At the HSE06 level, HfPtNiGa (space group F-43m) shows a calculated bandgap energy of 0.00 eV.
According to HSE12+SOC, InGa3PSb3 (space group P3m1) (+2% uniaxial strain along [0001]) has a calculated bandgap energy of 0.26 eV.
According to WC, TiCu2Al (space group F-43m) (fixed TiCu2Ga cell) has an electronic DOS in a window of about ±0.2 eV centered on the Fermi energy of 0.576 states/eV per atom and a Fermi-surface average of vF of 3.334 10⁵ m/s.
At the HISS level, ordered Sr0.5Ca0.5Bi2O4 (space group Cm) (biaxially strained by +1.2% in the (100) plane) shows a calculated minimum vertical band gap of 4.350 eV.